DFT results

crystal; case; method; remark; result
Si (elemental silicon); (S_Si + As_Si) complex, q = 0, S = 1/2, approximate Cs symmetry; HSE06; the cell is far too small for this state; "total spin population on the As atoms 0.01 electrons; total spin population on the S atoms 0.03 electrons; total spin population on the Si atoms 0.96 electrons"
GaAs (gallium monoarsenide); Ti_Ga defect, q = -1, S = 1, ~T_d; r2SCAN on HSE06 geometries; -; "total spin population on the As atoms 0.16 electrons; total spin population on the Ga atoms 0.20 electrons; total spin population on the Ti atoms 1.64 electrons"
argutite (germanium oxide); (H_i + As_Ge) complex, +1 charge state, S = 1/2, symmetry close to C1; HSE06; this charge is never the stable one; "total spin population on the As atoms 0.32 electrons; total spin population on the Ge atoms 0.05 electrons; total spin population on the H atoms 0.00 electrons; total spin population on the O atoms 0.63 electrons"